DFT results

crystal	space group	system	method	remark	result
B12MgSi2	Pnma	N(Si), site 4c at 0.08 0.25 0.87, in the growth that favours it most	r²SCAN with HSE06 band edges	-	formation energy for EF in the middle of the band gap 4.23 eV
ordered Cd0.75Zn0.25Te	P-43m	Te(i)	r²SCAN+rVV10 with HSE06 band edges	-	free-to-bound emission linewidth at 300 K (electron capture in charge state +1) 0.21 eV
GePdTi	P-62m	Pd–Ti exchange defect, charge: 0	r2SCAN	-	energy cost of swapping two nearby atoms 1.43 eV
AsAuO4	C2/c	Ge(As), in equilibrium with the phases into which the crystal would decompose	r²SCAN with HSE06 band edges	further charges may be stable	E_f(q = +1, EF = E_VBM) 3.14 eV; E_f(q = 0, EF = E_VBM) 2.52 eV; E_f(q = -1, EF = E_VBM) 4.03 eV
BaBi4Mg5	P-3m1	-	r²SCAN+rVV10 with HSE06 band edges	-	p-type pinning level above the valence band edge -0.17 eV; n-type doping limit below the CBM -0.29 eV
CaGeLi2O4	I-42m	Al(Ge)	r²SCAN with HSE06 band edges	-	no. of unpaired electrons for defect charge +1 0.00; no. of unpaired electrons for defect charge 0 1; no. of unpaired electrons for defect charge -1 0.00
ordered Ba0.25Sr0.75O	Cmmm	(010) surface plane, outermost layer BaSrO2, subsurface Sr2O2 and, on the other side, outermost layer Sr2O2, subsurface BaSrO2	r2SCAN	-	averaged surface energy E_surf 0.53 J/m²; directionally averaged mean tensile surface stress f 1.7 N/m
SrBaTi6O13	C2/m	randomly mixed alloy	HSE06	-	calculated band gap 1.38 eV
Hf2Si	I4/mcm	(100) surface plane, outermost layer Hf, subsurface Si	r2SCAN	-	azimuthally averaged tensile surface stress 0.8 N/m
Te3Zr2	R-3	-	r²SCAN+rVV10	-	average volume per atom 28.4 Å3/atom
ordered Hf0.5Zr0.5O2	P2_1	F(O), site 2a at 0.43 0.14 0.37, in the growth that favours it most	r²SCAN with HSE06 band edges	-	formation energy for EF in the middle of the band gap -1.42 eV
ordered Mg0.8Cd0.2S	I-4m2	(100) surface plane, outermost layer Mg4CdS5, subsurface Mg4CdS5, from the bulk band edges	r2SCAN	-	E_vac − E_VBM 6.60 eV